DFT results

When Pt substituting for Cu in YbPdCu4 [F-43m] (1 in 16) is calculated with GGA-PBEsol, the substitution energy E_sub is -0.87 eV. We ran HSE on Re substituting for Al (4-fold site) in rhombohedral Al4C3 [R-3m] (1 in 28) and found that its substitution energy E_sub is 4.09 eV. When Re substituting for Al in Nb2AlC MAX phase [P63/mmc] (1 in 8) is calculated with HSE (remark: doubtful), the substitution energy E_sub is 2.14 eV. We ran rVV10 on I substituting for Se (site 2 of 3) in Ga8Te4Se3S [P1] (1 in 6) (remark: doubtful) and found that its substitution energy E_sub is 0.63 eV.